| Compound | Case | Method | Remark | Result |
|---|---|---|---|---|
| amorphous Ga2O3 | O atom (neighbours Ga at 1.88 Å (which has 3 O), Ga at 1.90 Å (4 O), Ga at 1.92 Å (5 O); 2.95 Å from the defect) at an O vacancy (charge +1; the missing O was bonded to 4 Ga; nearest metals Ga at 1.8 Å, Ga at 2.2 Å, Ga at 2.2 Å, Ga at 2.3 Å and Ga at 3.4 Å) | HSE06 on r2SCAN geometries | a learned potential made the glass; this form is never the stable one in HSE06 | net s spin on the atom (in its PAW sphere) 0.005 electrons; net p spin on the atom (in its PAW sphere) 0.043 electrons |
| third transition state in the aqueous cleavage of the Si-O bond of Si(NHSiH3)2(OH)-OSiH3 (a cluster model of silicon oxynitride) by water (helped by H3PO4) | 3 further explicit waters, etchant at 1 mol/L, associative path; at this point: H transfer | B3LYP-D4/C-PCM | - | Si-O distance (bond to the leaving group) 1.864 Å; magnitude of the imaginary frequency 594 cm-1 |